Formula  Symmetry  System  Method  Remark  Result
the second transition state in the aqueous cleavage of the Si-Si bond of Si(OH)-Si at a corner of a ten-atom cage cut from silicon and capped with H, as on a (111) face (a cluster model of silicon) by water  -  3 further explicit waters, in pure water, associative path; at this point: Si-Si breaks  ωB97M-V/SMD//B3LYP-D4  the vibrations don't confirm a saddle  Wiberg bond index of the Si–Si bond to the leaving group 0.04; IAO charge on the central Si atom 1.06 e; IAO charge q(Si) of the leaving atom -0.32 e
gas-phase dissociative ionization e⁻ + CoCp(CNMe) → CoCp⁺ + CNMe + 2 e⁻  -  CNMe: methyl isocyanide  PBE0-D3(BJ)//ωB97X-D3(BJ)  not checked against measurements  0 K thermochemical threshold energy 8.77 eV
a-InGaO (In:Ga = 1:2)  -  O atom (bonded to 2 In and 2 Ga; 3.77 Å from the defect) at an O vacancy holding one H (charge +1; as H on metal; the missing O was bonded to 4 In; nearest metals In at 2.1 Å, In at 2.2 Å, In at 2.3 Å, Ga at 3.3 Å and In at 3.6 Å)  DFT-r2SCAN  such values missed their lab check; a learned potential made the glass  oxygen-17 quadrupolar coupling C_Q 2.95 MHz; electric field gradient asymmetry parameter 0.31
interstitial O in amorphous In-Ga-Zn-O with an In:Ga:Zn atomic ratio of 3:2:1  -  at a site where it rests at charge 0 as a peroxide ion, with O bonded to In at 2.35 Å, In at 2.38 Å, In at 2.44 Å, and O bonded to In at 2.13 Å, In at 2.17 Å, In at 2.43 Å  DD-PBE0  a learned potential made the glass; not checked against measurements, and a related check on crystals missed; one site in one model  (0/-2) charge transition level below the CBM 1.42 eV; (0/-2) charge transition level above the VBM 1.82 eV
gaseous TaMe2  -  name: dimethyltantalum  r2SCAN-D4//ωB97X-D3(BJ)  not checked against measurements; a ground state's spin is unsure  EA (adiabatic) 0.29 eV; anion vertical detachment energy 0.42 eV
fluorosilicate glass (SiOF) with 7% F (modelled as Si36F8O68)  -  reaction Si-F + H2 → Si-H + HF of one molecule with one Si-F bond, mean over 3 typical bonds  PBE0-D3(BJ) on r2SCAN+rVV10 geometries  barely checked against measurements; the glass is a bond-switching model; probably about 0.2 eV too low, to judge by coupled cluster on molecules  energy of the transition state with respect to the separated reactants (free molecule and glass) 2.57 eV; ΔE‡ relative to the molecule's lowest minimum beside the bond 2.69 eV
near-interfacial V_N in an amorphous Al2O3/Si3N4 bilayer, both layers amorphous  -  site with 2 Al and 2 Si neighbors in amorphous Si3N4, 0.2 Å away from interface 2  TASK  one site in one model; the defect moves or rebonds away from this site; includes a wider rearrangement of the stack; not converged with the cell's size; the same calculation in HSE06 missed its lab check  defect effective U parameter centered on charge state +2 -1.90 eV
gas-phase dissociative electron attachment e⁻ + Mo(EtCp)2H2 → Mo(EtCp)2H⁻ + H  -  -  r2SCAN-D4//ωB97X-D3(BJ)  not checked against measurements  0 K thermochemical threshold energy 2.11 eV
tetragonal SnO2 (P42/mnm) doped with 8.6×10²⁰ cm⁻³ Nb (3.12% of the Sn sites)  -  neutral dopants in a periodic supercell, undoped r2SCAN lattice parameters, without SOC  TASK on r2SCAN geometries  the same calculation in HSE06 missed its lab check; dopant states pin the Fermi level, so the carrier count is an estimate  rigid-band blue shift of the absorption edge of the undoped host at the same electron density 0.565 eV; optical mass for the same number of electrons added to the frozen bands of the undoped host 0.313 mₑ; bare plasma energy for the same number of electrons in the rigid bands of the undoped host 1.01 eV
wurtzite InN  P6_3mc  gallium substitutional on indium (Ga(In)), electrically neutral  r2SCAN + T-matrix  not checked against measurements  resonance frequency for phonon scattering 4.9 THz
Si-O bond breaking by HF (aqueous, SiO_xN_y cluster model Si(NHSiH3)(OSiH3)(OH)-OSiH3)  -  microsolvated by 3 extra waters, 1 mol/L etchant, associative route  r2SCAN-D4/SMD//B3LYP-D4  this method missed its lab check  G_rel of the reactant complex (RC) at 25 °C, with the infinitely separated reactants set to zero 22.3 kJ/mol; ΔG‡(TS1) vs. separated reactants (Si–F formation, 25 °C) 50.3 kJ/mol; Gibbs energy change from the separated reactants to the first intermediate (adduct) at 25 °C 40.1 kJ/mol; ΔG(separated reactants → adduct Int2) at 25 °C 39.2 kJ/mol; Gibbs free energy of the third intermediate (adduct) relative to the separated reactants at 25 °C 38.0 kJ/mol; Gibbs energy ΔG of the post-reactive complex relative to the reactants at infinite separation (25 °C) 15.2 kJ/mol
diffusion of the Al interstitial or interstitialcy along the Σ5 (210)[001] symmetric tilt grain boundary in diamond-cubic Si  -  charge +1  DFT-r2SCAN  not checked against measurements; no finite-size charge correction; not relaxed in its magnetic state  lowest-direction migration energy relative to bulk -0.60 eV